Within r²SCAN+rVV10, the reaction SiH3Me → SiH2Me* + H* (SiH3Me = methylsilane) on buckled-dimer p(2×2) phase of the clean (100) face of silicon (1.18 nm² of surface per supercell) is found to have a length of the new Si-Si bond in the product of 2.34 Å and a H-Si distance of the bond formed in the reaction, in the product geometry of 1.49 Å.